SnGeRhVTe6, 2D sheet by PBE -> E_f -0.2 eV per atom
ordered W0.5Mo0.5N (P6_3/mmc) by PBE (remark: doubtful: it includes the strain energy of another functional's geometry) -> E_f -0.3 eV per atom
rock-salt ZrN (Fm-3m) by optB88-vdW (remark: doubtful: it includes the strain energy of another functional's geometry) -> E_f -2.0 eV per atom; vs measured: formation enthalpy -365.5 kJ/mol (298 K)
NbZrTi2Si8 (Cm) by r²SCAN+rVV10 (remark: doubtful: it includes the strain energy of another functional's geometry) -> E_f -0.6 eV per atom
AgRbCsSbCl6 (F-43m) by LDA -> E_f -1.5 eV per atom
SnSi2Ge3 (P3m1) by r2SCAN (remark: doubtful: it includes the strain energy of another functional's geometry) -> E_f 0.1 eV per atom
corundum-type Lu2S3 by PBEsol+D3 -> E_f -2.2 eV per atom
MoSTe (Cm) by PET-OMAD-S+D3(BJ) (machine-learned potential) -> E_f -0.6 eV per atom
ordered Ta0.5Nb0.5N (Pmm2) by PW91 (remark: doubtful: it includes the strain energy of another functional's geometry) -> E_f -1.2 eV per atom
NaRbS3 (Cmc2_1) by PBEsol -> E_f -0.8 eV per atom
ordered In0.25Ga0.75Sb (Amm2) by PBE -> E_f -0.1 eV per atom
ordered Sc0.6Al0.4N (C2/m) by MACE-MPA-0 (machine-learned potential) -> E_f -1.6 eV per atom